Calculated properties

BEEF-vdW on rescaled rev-vdW-DF2 geometries gives the Si-terminated (112) slab of tetragonal MoSi$_{2}$ with W substituted at one Si site 2.5 Å below the surface (remark: the same calculation in rev-vdW-DF2 missed its lab check on pure metals) a W-for-Si substitution energy vs. solid tungsten and silicon of 2.11 eV and an energy of segregation from the corresponding site 4.4 Å deep to this site (negative if favorable) of -0.39 eV.
RPBE on rescaled rev-vdW-DF2 geometries predicts that Mo-substituted Rh(111) (one host atom replaced in the top layer) (remark: the same calculation in rev-vdW-DF2 missed its lab check on pure metals) has a Mo-for-Rh substitution energy vs. solid molybdenum and rhodium of -0.55 eV and an energy of segregation from the corresponding site 4.3 Å deep to this site (negative if favorable) of 0.44 eV.